| compound | space group | functional | result |
|---|---|---|---|
| orthorhombic SnGe3B12 | No. 46 | r2SCAN | net magnetization 0.00 μ_B/atom |
| Be2B2O5 | Pbcn | r2SCAN | shear modulus G 151 GPa; Young modulus 355 GPa |
| hexagonal ReYC2 | No. 194 | r2SCAN | calculated bandgap energy 0.00 eV |
| tetragonal Bi2K4O | No. 139 | r2SCAN, from the optical spectrum | plasma frequency of the Drude term 4.89 eV |